DFT results

compound & case & theory & normal kinetic energy of the O atom at 56.74 fs [eV] & normal kinetic energy of the O atom at 71.35 fs [eV] \\
\hline
monoclinic-phase HfO2(-111) without adsorbates & recoil ejection of O from the surface, T = 0 K, cell area A = 1.31 nm², E_recoil = 10.77 eV, outward and ⊥ surface, O bound to 3 substrate Hf atoms, height −0.46 Å relative to the topmost atom, single trajectory & r²SCAN molecular dynamics & 1.14 & 0.95 \\